DFT results

| Crystal | Symmetry | System | Theory | Result | observed |
|---|---|---|---|---|---|
| cubic CaSc₂O₄ | Fd3̄m | - | r2SCAN meta-GGA | mass per unit volume 3.46 g cm⁻³; energy relative to competing phases 25 meV atom⁻¹; cohesive energy 6.74 eV per atom | CaSc2O4 (Pnma): density = 3.89 g/cm³ |
| Ag2MgSe2 | P-3m1 | - | r2SCAN meta-GGA | mass per unit volume 6.27 g cm⁻³; energy relative to competing phases 60 meV atom⁻¹; cohesive energy 3.11 eV per atom | - |
| orthorhombic InGeP | Imm2 | - | r2SCAN meta-GGA | mass per unit volume 4.84 g cm⁻³; energy relative to competing phases 120 meV atom⁻¹; cohesive energy 3.35 eV per atom; DOS at E_F 0.16 per eV per atom | - |
| BiNbO4 | I41/amd | - | r2SCAN meta-GGA | mass per unit volume 6.46 g cm⁻³; energy relative to competing phases 131 meV atom⁻¹; cohesive energy 5.52 eV per atom | BiNbO4 (phase not stated): density = 7.297 g/cm³ (from XRD lattice parameters) |
| CaIBr | P21/c | - | r2SCAN+rVV10 | mass per unit volume 4.23 g cm⁻³; energy relative to competing phases 32 meV atom⁻¹; cohesive energy 3.76 eV per atom | - |
| tetragonal ThBeGe | I4₁md | - | GGA-PBEsol | mass per unit volume 9.09 g cm⁻³; DOS at E_F 0.07 per eV per atom | - |
| monoclinic Pt₁₃In₉ | C2/m | - | r2SCAN meta-GGA | mass per unit volume 15.23 g cm⁻³; energy relative to competing phases 59 meV atom⁻¹; cohesive energy 4.87 eV per atom; DOS at E_F 0.32 per eV per atom | - |
| anti-CdI2-type Ti₂O | - | - | r2SCAN meta-GGA | mass per unit volume 5.09 g cm⁻³; energy relative to competing phases 6 meV atom⁻¹; DOS at E_F 0.32 per eV per atom | density = 5 g/cm³ (hexagonal, X-ray density) |
| Ca2BiH2 | I4/mmm | - | GGA-PBEsol | mass per unit volume 5.10 g cm⁻³; DOS at E_F 0.13 per eV per atom | - |
| cubic CaBi | Fm3̄m | - | r2SCAN meta-GGA | mass per unit volume 5.99 g cm⁻³; energy relative to competing phases 268 meV atom⁻¹; cohesive energy 2.85 eV per atom; DOS at E_F 1.37 per eV per atom | - |
| tetragonal LiTlCl₄ | I4̄ | - | r2SCAN+rVV10 | mass per unit volume 3.69 g cm⁻³; energy relative to competing phases 51 meV atom⁻¹; cohesive energy 2.82 eV per atom | - |
| HgZnF4 | P2/c | - | r2SCAN meta-GGA | mass per unit volume 7.23 g cm⁻³; energy relative to competing phases 21 meV atom⁻¹; cohesive energy 2.99 eV per atom | - |
| tetragonal Cd₃ZnAl₈Te₁₆ | P4̄ | - | r2SCAN+rVV10 | mass per unit volume 4.96 g cm⁻³; energy relative to competing phases 2 meV atom⁻¹; cohesive energy 3.25 eV per atom | - |
| trigonal TlPb₂Se₂F | P3m1 | - | r2SCAN+rVV10 | mass per unit volume 8.47 g cm⁻³; energy relative to competing phases 41 meV atom⁻¹; cohesive energy 3.52 eV per atom | - |
| hexagonal LiAl₃ | P6₃/mmc | - | GGA-PBEsol | mass per unit volume 2.27 g cm⁻³; DOS at E_F 0.34 per eV per atom | - |
| cubic V₂H | Pn3̄m | - | r2SCAN meta-GGA | mass per unit volume 5.60 g cm⁻³; energy relative to competing phases 249 meV atom⁻¹; cohesive energy 3.83 eV per atom; DOS at E_F 1.13 per eV per atom | - |
| monoclinic Pb₂GaNbO₆ | C2 | nonmagnetic calculation | r2SCAN meta-GGA | mass per unit volume 8.73 g cm⁻³; cohesive energy 5.24 eV per atom | - |
| rhombohedral SrAg₂Sn₂Te₄ | R3̄m | - | r2SCAN meta-GGA | mass per unit volume 6.23 g cm⁻³; energy relative to competing phases 41 meV atom⁻¹; cohesive energy 3.14 eV per atom | - |